Calculated properties

Q: What does HSE06 give for an O vacancy near the interface of SiO2 on 4H-SiC(1-100) (0.3 Å into the amorphous SiO2 from interface 2, at a site bonded to 2 Si) (remark: one site in one model; this method missed its lab check)?
A: The transition level above valence band of 4H-SiC (+2/0) is 0.22 eV, the transition level below conduction band of 4H-SiC (+2/0) is 2.91 eV, the transition level above valence band of amorphous SiO2 (+2/0) is 2.71 eV and the transition level below conduction band of amorphous SiO2 (+2/0) is 4.76 eV.